## Cu atom inserted into amorphous Y2Si2O7, charge +2, Fermi level at mid-gap, mean over cells' lowest sites
r2SCAN results
remark: not checked against measurements; a learned potential made the glass; the glass settled further in some cells
solution energy with bulk copper as the reference state: 2.18 eV
insertion energy relative to an isolated Cu atom: -1.72 eV

## cubic silicon (Si) (Fd-3m), decohesion between adjacent (110) planes, with a stepped cut in a cell of 7.69 × 10.88 Å
HSE06 on r2SCAN geometries results
remark: not checked against measurements
relaxed W_sep (two-surface total, lowest-energy r2SCAN geometry found): 3.37 J/m2

## antipolar Pbca phase of ZrO2 with Ba substituted on 3.12% of the cation sites and 1.56% of the O sites vacant for charge compensation, clamped to the polar phase's (111) plane at -3% biaxial strain, in its own lowest orientation, one quasi-random Zr31BaO63 cell
PBEsol results
remark: not checked against measurements
shortest pseudocubic lattice parameter: 4.984 Å
intermediate axis length of the pseudocubic unit cell: 5.059 Å
longest pseudocubic lattice parameter: 5.208 Å

## amorphous In-Ga-Zn oxide (In:Ga:Zn = 2:1:2), In atom (neighbours O at 2.13, 2.17, 2.18, 2.18, 2.28 and 2.47 Å; nearest metal In at 3.09 Å; 4.49 Å from the defect) at an O vacancy (charge +1; the missing O was bonded to 2 In, 1 Ga and 1 Zn; nearest metals Ga at 1.8 Å, Zn at 1.9 Å, In at 2.7 Å, In at 2.7 Å and Zn at 3.3 Å)
LAK on r2SCAN geometries results
remark: a learned potential made the glass; this form is never the stable one in HSE06
s-projected atomic spin population (PAW sphere): 0.002 electrons
np↑ − np↓ within the atomic PAW sphere: 0.001 electrons
d-orbital spin population in the atom's PAW sphere: 0.001 electrons

## amorphous SiO2 with 4.1 OH per nm², RuO4 adsorbed on a full inhibitor layer of butyltrihydroxysilane (bound by Si(nBu)(OH)3 + H* → SiC4H11O2* + H2O; 2.8 per nm²), 1.45 nm² cell, gas at 10 Pa
transition-state theory on rev-vdW-DF2//r2SCAN+rVV10 results
remark: not checked against measurements; one patch of a glass that a learned potential made; the slab has a lower form; with estimated vibrations
lg θeq for molecular adsorption at 250 °C, with no reactions considered: -9.1

## polar orthorhombic Hf0.5Zr0.5O2 (space group 29) with cation-site Ca at 3.12% and compensating O vacancies on 1.56% of the O sublattice, (001) film at -3% biaxial strain, one quasi-random Zr16Hf15CaO63 cell, uniform polarization reversal with the polar and spacer layers swapping roles
HSE06 on r2SCAN+rVV10 geometries results
calculated band gap (at the transition state): 5.36 eV

## 4H-silicon carbide, rhodium interstitial defect (Rh_i), net spin 1 μB at charge 0 and 0 μB at charge -1
DD-r2SCAN results
remark: the carrier changes its orbital on the way; from an extrapolated curve; such barriers missed their lab check, and real ones can be far lower
classical hole-capture energy barrier from the crossing of the configuration-coordinate curves, initial charge -1: 0.98 eV

## alpha-Al2O3 (R-3c), interstitial Cu, charge +3, spin 1, about S6 symmetry, nucleus: Cu with 6 O at 1.92 Å, part of the defect and with the most spin
HSE06 results
remark: transition-metal guests' couplings missed their lab check; much of the isotropic part may be the PAW potential's error; the orbital term is left out, and may be large
smallest-magnitude principal value of the ⁶³Cu hyperfine tensor: -287 MHz
intermediate-magnitude principal value of the ⁶³Cu hyperfine tensor: -287 MHz
largest-magnitude principal value of the ⁶³Cu hyperfine tensor: -312 MHz
core-shell contribution to the ⁶³Cu isotropic HFCC: -146 MHz

## bare W(110), reaction [C2H3O2]* + HfCp(OMe)3 → OMe* + [C2H3O2]Hf(C5H5)(OMe)2* (HfCp(OMe)3 = (cyclopentadienyl)trimethoxohafnium) at a full inhibitor layer of acetic acid (bound by AcOH → C2H3O2* + ½ H2; 7.4 per nm²), 1.48 nm² cell
r2SCAN+rVV10 results
remark: not checked against measurements; from a constrained structure, not a true saddle
ΔE‡ relative to the separated reactants: 4.51 eV
activation energy Ea referenced to the adsorbed state: 5.10 eV

## HF-adsorbed fluorinated m-ZrO2(-111) (rearranged, with surface F, 4.5 HF/nm²), reaction HF(g) → HF(surface, split or whole), 1.33 nm² cell
RPBE//r2SCAN+rVV10 results
remark: not checked against measurements; a rebuilt layer, which a real surface needn't reach
mean ΔE_rxn from zero up to this coverage: -0.71 eV
average ΔE of reaction over the coverage range from 3.0 per nm² to the present coverage: -1.57 eV

## the reactant complex of the gas-phase reaction HF + Si(O)(OSiH3)2 → SiF(OH)(OSiH3)2, singlet; second reactant: a molecular model of a silanone, which is an Si=O; surface modeled: silica
ωB97M-V//ωB97X-D3(BJ) results
remark: not checked against measurements
enthalpy relative to the separated reactants at 298 K: -56.4 kJ mol⁻¹

## HfHN(ads) → HfH(ads) + N(ads) on HfN(100) (Hf/N termination)
optB88-vdW//rev-vdW-DF2 results
remark: the same calculation in rev-vdW-DF2 missed its lab check; the program warned about an electronic state; the saddle has no imaginary mode on a rigid slab; the top lies below the separated reactants or products
forward activation barrier from the adsorbed reactant: 2.75 eV

## Th segregant at the coincidence interface between Ir(111) and β-Si3N4(0001), one solute atom per 1.60 nm², matched at 25:3 surface cells, rotated by 30°, Si3N4 strained by 3.2% and 3.2%
r2SCAN results
remark: not checked against measurements; an idealized interface, with no sites tried inside the Si3N4; includes a transfer of charge that parted faces wouldn't have
ΔE_seg (free surface) for a solute moving from a bulk Ir substitutional site onto the Si3N4 fracture surface, negative if bound: -3.71 eV

## oxygen impurity at the Σ5 (310)[001] symmetric tilt boundary in fcc copper, interstitial, 2.47 solute atoms per nm²
r2SCAN results
minimum O–Cu separation: 1.94 Å
Bader charge on the oxygen solute: -1.16 e
additional expansion perpendicular to the boundary plane vs. the clean boundary: 0.20 Å

## a-Ta2O5 with 4.7 OH/nm², reaction O-H* + O-Hf(NMe2)3* → (O)2Hf(NMe2)2* + HNMe2 (later ligand exchange; following O-H* + Hf(NMe2)4 → O-Hf(NMe2)3* + HNMe2; the grafted Hf is bonded to one O and one OH of the surface), 1.27 nm² cell
r2SCAN+rVV10 results
remark: this method missed its lab check on barriers; one patch of a glass that a learned potential made
activation energy from the start of the reaction path: 0.79 eV
reverse barrier height with respect to the products in their adsorbed state: 1.22 eV
Ea,overall incl. desorption (largest energy increase from any state to a later one): 1.82 eV

## gas-phase dissociation AlMe(OMe)2 → AlMe(OMe) + OCH3
CCSD(T)//ωB97X-D3(BJ) results
remark: not checked against measurements
bond cleavage energy at 0 K: 5.01 eV